Calculated properties

With DFT (PBEsol), we obtain for Y2Pd6In (P-3m1, No. 164) (remark: without LO-TO splitting) a highest zone-center phonon frequency of 267 cm⁻¹.
Calculations on gamma-TiAl with EAM (force field) (remark: without LO-TO splitting) yield a highest zone-center phonon frequency of 288 cm⁻¹.
With CHGNet 0.3.0 (machine-learned potential), we obtain for TaGa2O4 (Imma) (remark: doubtful: it relaxed to a cell whose proportions differ from the given one's by over 8%; without LO-TO splitting) a highest zone-center phonon frequency of 611 cm⁻¹.
With rVV10, we obtain for C2H6P10S2 (P-1, No. 2) (remark: without LO-TO splitting) a highest zone-center phonon frequency of 2289 cm⁻¹.
Calculations on Hf4Si2CN (P-3m1, No. 164) with HSE06 hybrid DFT (remark: without LO-TO splitting) yield a highest zone-center phonon frequency of 607 cm⁻¹.
With PET-OMat-S (machine-learned potential), we obtain for MgNiAg4Si2S8 (Amm2, No. 38) (remark: without LO-TO splitting) a highest zone-center phonon frequency of 478 cm⁻¹.
With PET-OMAD-S+D3(BJ) (machine-learned potential), we obtain for C7H3F2N (P2_1/m, No. 11) (at 3 GPa) (remark: without LO-TO splitting) a highest zone-center phonon frequency of 3169 cm⁻¹.
Calculations on Mg3BN3 (P4/mmm, No. 123) (+1.5% biaxial strain in the (100) plane) with r2SCAN meta-GGA (remark: without LO-TO splitting) yield a highest zone-center phonon frequency of 1753 cm⁻¹.